* CuAl$_{2}$ (No. 140), C16, [1$\bar{1}$1](110) shear, all other σ$_{ij}$ = 0: DFT-r2SCAN distance between the Al-Al neighbours that the load stretches most (at 0% shear strain) 3.069 Å, distance between the Al-Al neighbours that the load stretches most (at 1.4% shear strain) 3.096 Å, distance between the Al-Al neighbours that the load stretches most (at 3.5% shear strain) 3.137 Å, distance between the Al-Al neighbours that the load stretches most (at 7% shear strain) 3.212 Å, distance between the Al-Al neighbours that the load stretches most (at 10.5% shear strain) 3.293 Å, distance between the Al-Al neighbours that the load stretches most (at 14% shear strain) 3.366 Å